DFT results

Q: What does PBEsol+U+SOC give for BiEr2Te [R-3m] (pressure: 4.5 GPa)?
A: The net magnetization is 1.3 μB/atom.

Q: What does MACE-MPA-0 (machine-learned potential) give for Sn2CuTi6 [P-62m]?
A: The V/N is 18 Å³/atom.

Q: What does HSE06+D3(BJ) give for Hg2Te2Se3S [Cm] (ε_biax = +1.5% in the (001) plane)?
A: The lowest q = 0 optical phonon frequency ν_opt (minus sign if imaginary) is -78.45 cm^-1.

Q: What does MACE-MPA-0 (machine-learned potential) give for TiSn2O4 [P-3m1]?
A: The Hill-averaged shear modulus G_H is 19.90 GPa, the Hill Young's modulus E_H is 54.19 GPa, the c11 is 68.40 GPa, the c12 is 42.17 GPa, the c13 is 67.91 GPa and the c33 is 195.4 GPa.

Task: estimate the PBEsol on HSE06 bands+SOC result for Mg2SeTe [R-3m].
Answer: isotropic average of the electron mobility at room temperature 176.4 cm² V⁻¹ s⁻¹, μ_n (⊥ c, T = 300 K) 178.1 cm² V⁻¹ s⁻¹, electron mobility along the c axis at room temperature 173.0 cm² V⁻¹ s⁻¹, μ_h (300 K, directional average) 60.58 cm² V⁻¹ s⁻¹, basal-plane hole mobility at room temperature 87.15 cm² V⁻¹ s⁻¹ and μ_h along c at room temperature 7.458 cm² V⁻¹ s⁻¹

Q: What does DFT-PBEsol give for D03 Fe3Ga [Fm-3m]?
A: The lowest q = 0 optical phonon frequency ν_opt (minus sign if imaginary) is 214.1 cm^-1.

Task: estimate the DFT (r2SCAN) result for Rh2AuAl [P4/mmm].
Answer: calculated energy gap 0.0 eV

Task: estimate the hybrid DFT (HSE06) result for Ti2Si3C5 [P3m1] (fixed W2Si3C5 cell).
Answer: calculated energy gap 1.1 eV

Q: What does DFT-PBEsol give for RhRuSr2Ge2 [P-4m2]?
A: The bulk elastic modulus is 47 GPa.

Q: What does PET-OMAD-S+D3(BJ) (machine-learned potential) give for ZrSn2N4 [R3m] (remark: without LO-TO splitting)?
A: The highest Γ-point phonon frequency is 785 cm^-1.

Q: What does DFT (r2SCAN) give for stannite ZnCu2GeS4 (uniaxially strained by +2.4% along [001]) (remark: without LO-TO splitting)?
A: The highest Γ-point phonon frequency is 371 cm^-1.

Task: estimate the r2SCAN-L result for InPd2Mg [Fm-3m].
Answer: V/N 17 Å³/atom

Q: What does HSEsol give for Ti3S2O4 [C2/m]?
A: The calculated energy gap is 2.2 eV.

Task: estimate the DFT (r2SCAN) result for SnMgPb2Te4 [R3m] (ε_biax = -2% in the (11-20) plane).
Answer: total energy per atom referenced to zero strain 6.750 meV atom⁻¹ and mean in-plane normal stress in the tension-positive convention -1.730 GPa

Task: estimate the SCAN result for RbNaCdSnS4 [I-4].
Answer: calculated energy gap 2.4 eV

Task: estimate the HSE12 result for YAu [Cmcm].
Answer: calculated energy gap 0.0 eV